Calculated properties

Calculations on neutral hydrogen in an interstitial position in Ge₃C (#156) (36-atom cell, C-rich) with PET-OMAD-S (machine-learned potential) yield a defect formation energy of 0.16 eV.